Task: estimate the r²SCAN result for an unsupported Ø 0.86 nm nanowire with [001] axial orientation, made of iridium monosilicide (space group Pnma) (modeled as a periodic Ir13Si13 cell of 26 atoms) (remark: not checked against measurements).
Answer: excess energy over the bulk crystal (0 K) 0.949 eV/atom and excess energy per nominal surface area (0 K) 2.32 J/m²

Task: estimate the r²SCAN result for a freestanding 1.17-nm-thick (112)-oriented thin film of Al3Hf (space group I4/mmm) (D0₂₂ structure, 5 atomic layers) (remark: not checked against measurements).
Answer: excess energy over the bulk crystal (0 K) 0.296 eV/atom and excess energy per nominal surface area (0 K) 1.64 J/m²

Q: What does r²SCAN give for an unsupported Ø 0.81 nm nanowire with [2-1-10] axial orientation, made of ditantalum nitride (space group P-3m1) (modeled as a periodic Ta8N4 cell of 12 atoms) (remark: not checked against measurements; magnetic here, unlike the bulk, perhaps spuriously)?
A: The excess energy over the bulk crystal (0 K) is 1.203 eV/atom and the excess energy per nominal surface area (0 K) is 2.94 J/m².

Q: What does PBEsol on rescaled r²SCAN geometries give for a freestanding 1.09-nm-thick (110)-oriented thin film of Ru2Al3 (space group I4/mmm) (5-atomic-layer-thick film) (remark: not checked against measurements)?
A: The excess energy over the bulk crystal (0 K) is 0.352 eV/atom and the excess energy per nominal surface area (0 K) is 2.28 J/m².

Q: What does RPBE on rescaled r²SCAN geometries give for a freestanding 1.37-nm-thick (112)-oriented thin film of titanium trialuminide (space group I4/mmm) (D0₂₂ structure, 6 atomic layers) (remark: not checked against measurements)?
A: The excess energy over the bulk crystal (0 K) is 0.203 eV/atom and the excess energy per nominal surface area (0 K) is 1.39 J/m².

Task: estimate the r²SCAN result for a freestanding 0.45-nm-thick (10-11)-oriented thin film of titanium (space group P6_3/mmc) (4 atomic layers, Ti termination top and bottom, bulk-truncated d12 = 0.37 Å) (remark: not checked against measurements; magnetic here, unlike the bulk, perhaps spuriously).
Answer: excess energy over the bulk crystal (0 K) 0.853 eV/atom and excess energy per nominal surface area (0 K) 1.76 J/m²

Q: What does r²SCAN give for a free-standing 2.05 nm diameter [100] nanowire of TaP (space group I41md) (70 atoms per repeat, as Ta35P35) (remark: not checked against measurements; partly reconstructed from the ideal cut; magnetic here, unlike the bulk, perhaps spuriously)?
A: The excess energy over the bulk crystal (0 K) is 0.492 eV/atom and the excess energy per nominal surface area (0 K) is 2.57 J/m².

Task: estimate the RPBE on rescaled r²SCAN geometries result for a freestanding 1.34-nm-thick (0001)-oriented thin film of rhenium (space group P6_3/mmc) (6-atomic-layer-thick film) (remark: not checked against measurements).
Answer: excess energy over the bulk crystal (0 K) 0.336 eV/atom and excess energy per nominal surface area (0 K) 2.41 J/m²

Q: What does PBEsol on rescaled r²SCAN geometries give for a free-standing 0.2 nm thick (010) film of Ru2Si (space group Pnma) (1 atomic layer) (remark: not checked against measurements)?
A: The excess energy over the bulk crystal (0 K) is 2.209 eV/atom and the excess energy per nominal surface area (0 K) is 2.75 J/m².

Q: What does PBEsol on rescaled r²SCAN geometries give for a freestanding 0.42-nm-thick (01-12)-oriented thin film of Pt2Al3 (space group P-3m1) (6-atomic-layer-thick film) (remark: not checked against measurements)?
A: The excess energy over the bulk crystal (0 K) is 0.765 eV/atom and the excess energy per nominal surface area (0 K) is 1.63 J/m².

Q: What does RPBE on rescaled r²SCAN geometries give for an unsupported Ø 1.02 nm nanowire with [100] axial orientation, made of triniobium aluminide (space group Pm-3n) (modeled as a periodic Al6Nb18 cell of 24 atoms) (remark: not checked against measurements)?
A: The excess energy over the bulk crystal (0 K) is 0.929 eV/atom and the excess energy per nominal surface area (0 K) is 2.12 J/m².

Task: estimate the r²SCAN result for an unsupported Ø 0.65 nm nanowire with [110] axial orientation, made of ditantalum silicide (space group I4/mcm) (modeled as a periodic Ta12Si6 cell of 18 atoms) (remark: not checked against measurements; magnetic here, unlike the bulk, perhaps spuriously).
Answer: excess energy over the bulk crystal (0 K) 1.813 eV/atom and excess energy per nominal surface area (0 K) 2.94 J/m²

Task: estimate the PBEsol on rescaled r²SCAN geometries result for an unsupported Ø 0.44 nm nanowire with [0001] axial orientation, made of Pd2Al3 (space group P-3m1) (modeled as a periodic Al3Pd2 cell of 5 atoms) (remark: not checked against measurements).
Answer: excess energy over the bulk crystal (0 K) 1.529 eV/atom and excess energy per nominal surface area (0 K) 1.72 J/m²

Q: What does r²SCAN give for a freestanding 1.16-nm-thick (010)-oriented thin film of Cu3Al (space group Pmmn) (9 atomic planes, both surfaces terminated by mixed Al-Cu layers, setting with b longer than a) (remark: not checked against measurements)?
A: The excess energy over the bulk crystal (0 K, surplus atoms referred to Al metal) is 0.189 eV/atom and the excess energy per nominal surface area (0 K, surplus atoms referred to Al metal) is 1.46 J/m².

Task: estimate the GGA-PBEsol result for a freestanding 1.84-nm-thick (11-20)-oriented thin film of cobalt (space group P6_3/mmc) (15-atomic-layer-thick film) (remark: not checked against measurements).
Answer: excess energy over the bulk crystal (0 K) 0.206 eV/atom and excess energy per nominal surface area (0 K) 2.93 J/m²

Q: What does RPBE on rescaled r²SCAN geometries give for a freestanding 1.46-nm-thick (110)-oriented thin film of osmium monosilicide (space group Pm-3m) (7-atomic-layer-thick film) (remark: not checked against measurements)?
A: The excess energy over the bulk crystal (0 K) is 0.177 eV/atom and the excess energy per nominal surface area (0 K) is 1.60 J/m².

Q: What does PBEsol on rescaled r²SCAN geometries give for an unsupported Ø 1.54 nm nanowire with [110] axial orientation, made of niobium metal (space group Im-3m) (48 atoms per unit cell) (remark: not checked against measurements)?
A: The excess energy over the bulk crystal (0 K) is 0.754 eV/atom and the excess energy per nominal surface area (0 K) is 2.60 J/m².